We ran hybrid DFT (HSE06) on O vacancy in Li3NbO4 in I-43m (site 24g at 0.12 0.12 0.64) (remark: further charges may be stable) and found that its emission FWHM at room temperature for hole capture in charge state +1 is 0.74 eV.